DFT results

clean molybdenum (110) versus OH-terminated amorphous SiO2 (4.1 OH/nm²), initial uptake of Si(NCO)4 with no inhibitor, gas-phase precursor at a pressure of 10 Pa / transition-state theory on optB88-vdW//r²SCAN+rVV10 (no better than guessing on published processes) (remark: r2SCAN+rVV10 missed its lab check on sticking probabilities; first steps on ideal surfaces, not a film's selectivity; one patch of a glass that a learned potential made; the reference surface relaxed to a lower form; the slab has a lower form; this approach missed its lab check on selectivity; uptake on Mo(110) may be too high) / lg of the substrate-to-substrate uptake rate ratio, Mo(110) divided by SiO2, T = 150 °C 9.3 / lg of the substrate-to-substrate uptake rate ratio, Mo(110) divided by SiO2, T = 250 °C 9.1 / lg of the substrate-to-substrate uptake rate ratio, Mo(110) divided by SiO2, T = 350 °C 8.8